Computed values

r2SCAN meta-GGA run on ordered NiGe₀.₂₅Si₀.₇₅ in #6 finished: density of states within about 0.4 eV of the Fermi level = 0.252 states/eV per atom
DFT (PBE) run on W₂MoCrN₄ in #8, neutral W vacancy (V_W) (site 2 of 2), 24-atom cell (remark: doubtful) finished: density of states within about 0.4 eV of the Fermi level = 0.412 states/eV per atom, spin polarisation near the Fermi level = 8.45 %, net spin moment of the cell = 2.849 μB, largest spin moment on one atom = 1.710 μB